Calculated properties

* an O vacancy in amorphous In-Ga-Zn oxide (In:Ga:Zn = 10:1:1), Fermi level at the conduction band minimum, against ½O2: DD-PBE0 (remark: a learned potential made the glass; not checked against measurements) standard deviation over samples of the formation energy at the most stable site (charge +2) 0.15 eV
* inward diffusion of H at the ferromagnetic Ni(111) surface, the most weakly bound atom of an adsorbed layer of 10.5 H atoms/nm² (5 per cell), with the others left on the surface, from its most stable site up to 2.15 Å deep to that 2.15 to 4.3 Å deep: RPBE on rescaled rev-vdW-DF2 geometries (remark: not checked against measurements) overall barrier (without zero-point energy) 0.48 eV
* α-quartz SiO2(0001) with 9.7 F per nm², etch step (*O)SiF3 + *Si-F → *O-*Si + SiF4(g) (SiF4 leaving, with a neighbour's F; once the site has reacted with 1 HF), 1.44 nm² cell: RPBE//r2SCAN+rVV10 (remark: r2SCAN+rVV10 missed its lab check on barriers) activation barrier 2.99 eV, reverse barrier (from the adsorbed products) 1.20 eV
* AlN glass, reaction Al-N + CH3OH → Al-OCH3 + H-N of one molecule with one Al-N bond, one site selected for a low-lying product, d(Al–N) = 1.83 Å, ∠Al–N–Al = 116° and 136° involving this bond, attacked Al with 4 N neighbors, leaving N with 3 Al: PBE0-D3(BJ) on r2SCAN+rVV10 geometries (remark: a learned potential made the glass) calculated gap of the cell at Γ (before the molecule comes) 4.14 eV
* gas-phase dissociation W(CO)4(NCMe) → W(CO)4 + MeCN, NCMe: acetonitrile: ωB97M-V//ωB97X-D3(BJ) (remark: not checked against measurements) bond dissociation energy at 0 K 1.66 eV
* the transition state of the gas-phase oxidative addition RhCl3 + H2S → RhH(SH)Cl3, singlet path: ωB97X-D3(BJ) S-H distance (breaking bond) 2.44 Å, S-H Mayer bond order (breaking bond) 0.08, Rh-S distance (forming bond) 2.12 Å, Rh-S Mayer bond order (forming bond) 1.33, Rh-H distance (forming bond) 1.51 Å, Rh-H Mayer bond order (forming bond) 0.81
* half-monolayer (2×1) phase of O in triply coordinated sites on Mo(110), Cl atom (in Cl4W; bonded to W, and to 2 Mo of the surface) of reacted WCl5 (split into Cl4W (on Mo and O) and Cl (on Mo)), surface coverage 0.89 nm⁻²: PBEsol ΔSCF on r2SCAN+rVV10 geometries (remark: not checked against measurements; other products may be lower) core-level Cl 2p3/2 binding-energy shift (relative to Cl bonded to H in gaseous HCl, after adding the adsorbate-free surface's work function) -3.07 eV
* pristine (001) facet of m-HfO2, F atom (bonded to Mo, and to Hf of the surface; one of 2 alike) of intact adsorbed MoF6, surface coverage 0.95 nm⁻²: r2SCAN+rVV10 (remark: the surface is metastable, as it has a lower form; partly dissociated, with a bond stretched by over 18%; at best metastable, as a reacted form is lower; a bond of the surface opens) bond length F-Mo 2.03 Å, bond length F-Hf (to the surface) 2.18 Å, height above the adsorbate-free surface's top heavy atom 1.0 Å
* inward diffusion of P at the stepped Rh(211) surface, 1.4 P atoms/nm², from its most stable site on the surface to that 2.15 to 4.3 Å deep: r2SCAN+rVV10 on rescaled rev-vdW-DF2 geometries (remark: not checked against measurements; the slab may have a lower magnetic state; a lower route may have been missed) overall barrier (without zero-point energy) 4.19 eV
* Ga2O3 in the amorphous phase, O atom (bonded to 2 Ga; 3.52 Å from the defect) at an O vacancy (charge 0; the missing O was bonded to 3 Ga; nearest metals Ga at 2.1 Å, Ga at 2.1 Å, Ga at 2.3 Å, Ga at 3.0 Å and Ga at 3.2 Å): r2SCAN (remark: such values missed their lab check; a learned potential made the glass) quadrupole coupling C_Q of ¹⁷O -6.00 MHz, field-gradient asymmetry η 0.84
* near-interface Si vacancy, HfO2/SiO2 on (110) Si, 0.8 Å into the Si from interface 1, the upper (110) face of Si against SiO2, at a site bonded to 1 O + 3 Si: r2SCAN (remark: one site in one model; includes a wider rearrangement of the stack; the same calculation in HSE06 missed its lab check) effective correlation energy U (charge +1) -0.31 eV
* hydrogen-covered AlN(000-1), neutral Sb atom on N's site, three in four outer atoms covered by H, A = 1.00 nm²: HSE06-D3(BJ)//r2SCAN+rVV10 (remark: includes a rearrangement of the surface; its k-points omit Γ, so the gap may be too wide) calculated gap of the thin slab with its surface states (with Sb in the top atomic layer (a covered site)) 3.42 eV, highest occupied level of the slab (with Sb in the top atomic layer (a covered site), relative to vacuum) -4.51 eV, lowest unoccupied level of the slab (with Sb in the top atomic layer (a covered site), relative to vacuum) -1.09 eV, calculated gap of the thin slab with its surface states (with Sb in the top atomic layer (a threefold site)) 3.75 eV, highest occupied level of the slab (with Sb in the top atomic layer (a threefold site), relative to vacuum) -4.78 eV, lowest unoccupied level of the slab (with Sb in the top atomic layer (a threefold site), relative to vacuum) -1.04 eV
* ordered Hf0.5Zr0.5O2 (Pc), Mn substitutional on Hf, polar orthorhombic phase, Hf and Zr in alternate (001) planes, charge 0, spin 3/2, about C1 symmetry, nucleus: Mn with 6 O at 1.85 to 2.06 Å, part of the defect and with the most spin: HSE06 net spin on the atom (in its Voronoi cell) 3.084 electrons, net s spin on the atom (in its PAW sphere) 0.019 electrons, net p spin on the atom (in its PAW sphere) 0.030 electrons, net d spin on the atom (in its PAW sphere) 3.028 electrons
* an SnS-type monolayer of Si2SSe (Si and S above, Si and Se below), uniform polarization reversal at fixed lattice: LDA (remark: not checked against measurements; the gap closes away from the polar form, so it's sensitive to the k-mesh) switching barrier 173.27 meV per 4-atom cell
* oxygen interstitial (O_i) in the vicinity of the SiO2–4H-SiC(1-100) interface, on the amorphous SiO2 side of interface 2 at 4.7 Å, 1 O + 1 Si neighbours in the 0 state and 2 Si in the -2 state: HSE06 (remark: one site in one model; shallow levels aren't counted) stable charge with the Fermi level at the VBM of 4H-SiC 0.00 e, stable charge with the Fermi level at the CBM of 4H-SiC -2 e
* bare Ge(100) showing the p(2×2) buckled-dimer structure, reaction Ta(NMe2)5 → Ta(NMe2)4* + NMe2* (dissociative adsorption), 1.28 nm² slab cell: r2SCAN+rVV10 Ta-Ge distance at the transition state (a bond that the reaction forms) 3.06 Å, N-Ge distance at the transition state (a bond that the reaction forms) 3.02 Å, Ta-N distance at the transition state (a bond that the reaction breaks) 2.17 Å, lower bound on the transition state's imaginary frequency 80 cm-1
* Ti dopant at the coincidence-site-lattice interface between Ir(111) and two stacked graphene sheets, most stable site, solute coverage 1 atom/0.83 nm², coincidence of 13:16 surface cells, twist angle 13.9°, in-plane strain in graphene of -0.5% and -0.5%: r2SCAN+rVV10 (remark: an idealized interface, with no sites tried inside the graphene) shortest Ti-Ir distance from the solute 2.61 Å, Bader charge of the Ti solute 1.63 e, Hirshfeld magnetic moment of the Ti solute 0.00 μB, Voronoi volume of the Ti solute 13.7 Å³
* bare W(110), one impact of a neutral 5 eV H atom, incident along the normal, on a line that passes 0.87 Å from W at the top and 0.84 Å from W 2.1 Å below the top, slab at 0 K, depths below the host's highest atom, negative above it: r2SCAN molecular dynamics (remark: one trajectory, not a mean; leaves out the loss to the electrons, which may be larger) gain in potential energy (at 0.3 fs) -0.57 eV, gain in potential energy (at 2.1 fs) -1.74 eV, gain in potential energy (at 3.8 fs) -2.33 eV, gain in potential energy (at 5.7 fs) 1.12 eV, gain in potential energy (at 6 fs) 1.35 eV, gain in potential energy (at 7.8 fs) -2.07 eV
* MoO2Cl2 adsorbed on OH-terminated amorphous Ta2O5 (4.7 OH nm⁻²), adsorbed as the whole molecule, 0.79 per square nanometre: r2SCAN+rVV10 (remark: distant slab atoms move, so it may depend on the cell's size; one small patch, and a learned potential made the glass; the surface is metastable, as it has a lower form) net Bader charge on the adsorbate -0.17 e, vacuum level shift on adsorption 1.17 eV
* gallium arsenide, Mo interstitial, M_tot = 1 μ_B at q = +1, M_tot = 0 μ_B at q = 0: DD-r2SCAN + one-dimensional multiphonon theory with HSE06 coupling (remark: other routes probably dominate; such values missed their lab check badly, and real capture can be far faster) direct multiphonon capture cross-section at 300 K (electron capture at charge +1) 8.5e-18 cm²
* O in-diffusion at Co/Si-terminated CoSi2(110), most weakly bound atom of a 9.9 atoms/nm² O adlayer (8 per cell), the rest remaining adsorbed, from its most stable subsurface site within 2.15 Å of the surface to its most stable site at a depth of 2.15–4.3 Å: RPBE + harmonic transition-state theory on rescaled rev-vdW-DF2 geometries and vibrations (remark: not checked against measurements; metastable, as a structure with a displaced host atom lies lower) log10 of the rate constant in s⁻¹ (200 °C) -9.1, log10 of the rate constant in s⁻¹ (300 °C) -5.2, log10 of the rate constant in s⁻¹ (400 °C) -2.5
* Ti→Ru substitution at the coincident-site-lattice interface of C54 TiSi2(001) and cubic 3C-SiC(111) (Si-terminated), 1 solute atom/0.59 nm², supercell matching 3:7 surface cells, rotation θ = 10.7°, ε(SiC) = 1.6%, 1%, with a < b < c: r2SCAN (remark: not checked against measurements; an idealized interface, with no sites tried inside the SiC; includes a transfer of charge that parted faces wouldn't have) free-surface segregation energy from a substitutional site in bulk TiSi2 (negative if bound) (solute on the SiC fracture surface) 1.61 eV
* unsupported (101) nanosheet comprising 5 cationic layers of t-ZrO2 (P42/nmc), Miller indices referred to a 3.6 × 3.6 × 5.2 Å cell, NH substituted for O, 4 per 45 Å² surface cell on each side: r2SCAN+rVV10 (remark: not checked against measurements; sensitive to the arrangement of H) mean cation Bader charge in cation layer 1 (counted from the face with the higher vacuum level) 2.56 e, mean cation Bader charge in cation layer 2 (counted from the face with the higher vacuum level) 2.64 e, mean cation Bader charge in cation layer 3 (counted from the face with the higher vacuum level) 2.68 e, mean cation Bader charge in cation layer 4 (counted from the face with the higher vacuum level) 2.64 e, mean cation Bader charge in cation layer 5 (counted from the face with the higher vacuum level) 2.56 e
* gas-phase reaction Ru(C2Me2)(CO)4 → Ru(CO)4 + butyne, C2Me2: 2-butyne, butyne: 2-butyne: ωB97M-V//PBE0-D3(BJ) (remark: this method missed its lab check) Gibbs energy of reaction at 500 K and 1 bar 19 kJ/mol, Gibbs energy of reaction at 700 K and 1 bar -17 kJ/mol